Q: What does r2SCAN+rVV10 give for an isolated Cl adatom on a 1T-HfS₂ monolayer?
A: The shortest adatom–S bond length at the global-minimum site is 2.33 Å, the zad − z_top(clean) at the lowest-energy site is 2.26 Å, the atoms-in-molecules (AIM) charge at the lowest-energy site is -0.28 e and the abs(μ_spin) on the adatom (Hirshfeld, lowest site) is 0.43 μB.